CrWB2 (Amm2, no. 38)
functional: LDA
DOS within ~0.2 eV of E_F: 0.561 states/eV per atom
Fermi velocity averaged over the Fermi surface: 4.252 10⁵ m/s